Computed values

amorphous form of InGaZnO4, O atom (bonded to 1 In, 1 Ga and 1 Zn; 3.05 Å from the defect) at interstitial H (charge +1; as a hydroxyl; nearest metals Ga at 2.3 Å, Zn at 2.4 Å, Zn at 2.6 Å, In at 2.8 Å and In at 2.8 Å); r2SCAN (remark: not checked against measurements; a learned potential made the glass; includes a lasting rearrangement of the glass; without the cell's charged background, about 0.2 eV higher per unit of positive charge; with the core hole its sign may differ); initial-state O 1s core-level shift (CLS) from the mean O binding energy in the defect-free film -0.31 eV; defect-induced initial-state shift in the O 1s binding energy of the same atom -0.06 eV